compound; space group; functional; reflectivity (450 nm) [%]; reflectivity (550 nm) [%]; reflectivity (633 nm) [%]; reflectivity (650 nm) [%]
PrPd2Si; No. 62; DFT-r2SCAN; 44; 54; 55; 55